Calculated properties

GFN1-xTB (tight binding) gives Ag3BrI2 (Imm2) a calculated band gap of 2.63 eV. PBEsol predicts that Pd3CoPtNi5 (Pm) (+1.5% equibiaxial strain in (001)) has a net spin moment of 0.65 Bohr magnetons per atom. WC gives SbAsSe (P4/nmm) an average DOS within approximately ±0.2 eV of the Fermi level of 0.344 states/eV per atom. r²SCAN predicts that LaNiAl (C2/m) (+3.38% shear deformation between [010] and [100]) has an average DOS within approximately ±0.2 eV of the Fermi level of 0.456 states/eV per atom, a strain energy per atom of 3.986 meV per atom and a stress in shear of 1.806 GPa. HSE06+D3 predicts that ordered Ga0.875Al0.125Te0.125Se0.875 (P3m1) (pressurized to 2 GPa) has a mean atomic volume of 24.1 A^3/atom. MEAM (force field) predicts that MnNi15 (Pm-3m) has a mean atomic volume of 11.0 A^3/atom. HSE06 gives Cs5AuO2Te (P4/mmm) (ε_[001] = +1.5%, uniaxial) an average transverse strain of -0.460 %. HSE06 predicts that Y2Pt3PdGa2 (P3m1) has a bulk modulus B_0 of 130 GPa. HISS predicts that Ti2ZnGa3 (Cmmm) (-0.5% uniaxial strain along [100]) has a mean atomic volume of 15.0 A^3/atom. PET-OMat-S (machine-learned potential) gives Au3TeSe3Br (R3m) a bulk modulus B_0 of 16 GPa. HISS predicts that Tl2MnSiSe4 (I-42m) has a mean atomic volume of 26.8 A^3/atom. mTASK gives ordered Cs0.5Na0.5Br (P4/nmm) (-0.75% equibiaxial strain in (001)) a calculated direct gap E_g,dir of 8.560 eV.